Simulation summary

Task: estimate the r2SCAN+D3(BJ) result for the AuPd4Nb5 (110) surface (P4/mmm, no. 123) (thickness t = 7.9 Å).
Answer: workfunction 4.2 eV

Task: estimate the r2SCAN+D3(BJ) result for a nanosheet of ReW2S4Se2 (Cm, no. 8) (2-layer) (remark: doubtful).
Answer: workfunction 4.2 eV

Task: estimate the r2SCAN+SOC result for the SnAgMg (110) surface (I4/mmm, no. 139) (thickness t = 9.0 Å).
Answer: workfunction 4.0 eV

Task: estimate the TM result for the Sn3GaSc2 (001) surface (I41/amd, no. 141) (thickness t = 15.1 Å).
Answer: workfunction 4.1 eV

Q: What does GGA-PBEsol give for the V2Ti2C3 (001) surface (C2/m, no. 12) (thickness t = 4.9 Å)?
A: The workfunction is 3.8 eV.

Q: What does BLYP give for the ZnAg2Mg (110) surface (Fm-3m, no. 225) (thickness t = 11.3 Å)?
A: The workfunction is 3.9 eV.

Task: estimate the HSE06 result for the Ga2Sr2Ge (010) surface (C2/m, no. 12) (thickness t = 8.4 Å).
Answer: workfunction 3.3 eV

Task: estimate the r2SCAN+SOC result for the In2Sc2S (11-20) surface (R-3m, no. 166) (thickness t = 8.7 Å).
Answer: workfunction 3.1 eV